First-principles data

rock salt Al0.67Sc0.33N with In on 8.33% of the cation sites, stress-free, one quasi-random Al28Sc16In4N48 cell | r2SCAN+rVV10 | effective coordination number of Al: 5.8 | mean bond length of Al: 2.080 Å | effective coordination number of Sc: 5.9 | mean bond length of Sc: 2.176 Å | effective coordination number of In: 5.9 | mean bond length of In: 2.218 Å
amorphous InGaZnO<sub>4</sub> with a low mass density of 5.53 g cm⁻³, O atom (bonded to 1 Ga and 2 Zn; 2.93 Å from the defect) at an O vacancy holding one H (charge +1; as H on metal; the missing O was bonded to 2 In and 1 Ga; nearest metals Ga at 2.0 Å, In at 2.1 Å, In at 2.7 Å, Ga at 3.0 Å and Zn at 3.3 Å) | r2SCAN meta-GGA (remark: such values missed their lab check; a learned potential made the glass) | quadrupole coupling C_Q of ¹⁷O: 5.12 MHz | field-gradient asymmetry η: 0.38
4H-SiC in P63mc, B on Si's site, 4H polytype, charge -1, C3v symmetry, local vibrational mode: the highest of 3, mostly of atoms other than the defect's B, in a phonon gap | r2SCAN meta-GGA | share of the mode's kinetic energy (on a C 1.77 Å from the defect's B, the highest in share of 3 such): 0.17 | share of the mode's kinetic energy (on a C 1.77 Å from the defect's B, the 2nd highest in share of 3 such): 0.16 | share of the mode's kinetic energy (on a C 1.77 Å from the defect's B, the 3rd highest in share of 3 such): 0.15 | share of the mode's kinetic energy (on a C 1.79 Å from the defect's B): 0.14
the reaction SiH2N(CH3)2* → SiHN(CH3)2* + H* on Si-terminated MnP-type RhSi(011) (axes b < a < c) | rev-vdW-DF2 (remark: this method missed its lab check) | activation barrier from the adsorbed reactant: 0.48 eV
polar orthorhombic (Pca21) ZrO2 with Ge on 6.25% of the cation sites, (001) film at -1% biaxial strain, one quasi-random Zr30Ge2O64 cell, uniform polarization reversal through the tetragonal structure | DFT-LDA (remark: the same calculation in r2SCAN+rVV10 missed its lab check; real films switch at far lower fields) | intrinsic coercive field from the path's steepest slope (forward): 11.7 MV/cm | intrinsic coercive field from the path's steepest slope (backward): 9.5 MV/cm
gas-phase reaction Mo(cyclo[CH2CHCHCHCHCHCH])(CO)2 + Si(OH)2(OSiH3)2 → MoH(cyclo[CH2CHCHCHCHCHCH])(OSi(OH)(OSiH3)2)(CO)2, second reactant: a molecular model of a geminal silanol; surface modeled: silica | r2SCAN-D4//ωB97X-D3(BJ) (remark: not checked against measurements) | reaction enthalpy at 298 K: -94.6 kJ/mol
alpha-Ge, fluorine–phosphorus defect pair (F<sub>i</sub>–P<sub>Ge</sub>), lowest-energy configuration for each charge state | HSE06 hybrid DFT | change in formation energy at a hydrostatic volume change of -1.5% (charge 0): 19 meV | change in formation energy at a hydrostatic volume change of +1.5% (charge 0): -20 meV | change in formation energy at -2% biaxial strain in the (001) plane in the most favourable orientation (charge 0): 30 meV | change in formation energy at +2% biaxial strain in the (001) plane in the most favourable orientation (charge 0): -38 meV | change in formation energy at -1% strain under uniaxial stress along [110] in the most favourable orientation (charge 0): 5 meV | change in formation energy at +1% strain under uniaxial stress along [110] in the most favourable orientation (charge 0): -13 meV
Pca2_1 ZrO<sub>2</sub> (111) slab in vacuum (5 cation layers), polar axis along c, 1×2 cell, OH⁻ added to the positive face and H⁺ to the negative face, 3 of each per 92 Å² cell | one-shot HSE06 on r2SCAN+rVV10 orbitals and geometries (remark: not checked against measurements; sensitive to the arrangement of H; the k-mesh can miss a band edge) | electron affinity (from the bulk band edge, polarization's positive face): 1.70 eV | electron affinity (from the bulk band edge, polarization's negative face): 1.03 eV